DFT results

According to r2SCAN+rVV10, a single Ir adatom at an A step (with a square microfacet), with Bi in every second site of its edge, of Ir(111) (remark: the adatom is metastable, as it's lower once it enters or rearranges the surface; the added element's arrangement is assumed) has a shortest distance to an Ir atom at the bottom of the step of 2.48 Å, a QTAIM charge at the foot of the step of -0.18 e and an absolute Hirshfeld spin magnetic moment at the base of the step of 0.00 μ_B.